Simulation summary

HSE06+D3(BJ) predicts that Zr2SnSSe5 [Cm] has a computed smallest direct gap of 1.007 eV.
GGA-PBEsol gives CrPt5P [P4/mmm] (spins ferromagnetic) an a of 3.894 Å, a c-axis lattice parameter of 6.841 Å, a mass density of 16.94 g cm⁻³ and an average nearest-neighbor distance ⟨dNN⟩ of 2.520 Å.
HSE gives Sc5CuSe6S2 [R3m] (+0.5% biaxial strain in the (0001) plane) a computed smallest direct gap of 1.982 eV, an E_strain of 0.328 meV per atom and a direction-averaged in-plane stress σip (positive for tension) of 0.517 GPa.
r²SCAN gives YSc2Ge4 [Immm] a mean atomic volume of 20.0 Å^3/atom.
HSE gives Lu3MnFeSb3O14 [R-3m] (remark: not the ground state) a maximum local spin moment of 4.572 μ_B.
rMS-RPBEl gives BaAu2SnTe3Se [P1] (remark: doubtful: it includes the strain energy of another functional's geometry) a ΔEf of -0.59 eV/atom.
HSE12s+SOC predicts that Ta2AlC MAX phase (at 15 GPa) has a computed energy band gap of 0.00 eV. As measured, Ta2AlC (211 MAX phase, P63/mmc) at ambient pressure has a band gap of 0 eV (a metal, no gap).
MACE-MPA-0 (machine-learned potential) predicts that ordered SrCuSi0.5Ge2.5 [Amm2] has a lowest ω_opt(Γ) (< 0 if imaginary) of 63.92 cm-1.
GGA-PBEsol predicts that Hf2Co3Ni4 [C2/m] has a net magnetic moment μ of 0.30 μB/atom.
GGA-PBEsol gives Pb2Cd5SeTe6 [R3m] (on the lattice of Pb2Ge5SeTe6) a density of states N(E) averaged over approximately EF ± 0.4 eV of 0.302 states/eV per atom.
r²SCAN predicts that Zr2PdSi2 [Immm] has a mean atomic volume of 17.0 Å^3/atom.
MS-PBEl gives KLuO2 [R-3m] a computed energy band gap of 4.06 eV.
vdW-DF-cx gives KTlI2 [R-3m] an electron band mass of 0.40 m_0.
HSE gives CsKSnF6 [P312] a mass density of 3.207 g cm⁻³, an average nearest-neighbor distance ⟨dNN⟩ of 2.176 Å, an a of 6.424 Å, a c-axis lattice parameter of 5.862 Å and an average nearest-neighbor distance at the 6-coordinate K site of 2.653 Å.
HSE predicts that Rb2VCl2Br4 [I4/mmm] (spins parallel) has a net magnetic moment μ of 0.11 μB/atom.
MACE-MPA-0 (machine-learned potential) gives ordered Ta2.5Nb0.5S4 [Pm] (at 3 GPa) a mean atomic volume of 18.8 Å^3/atom.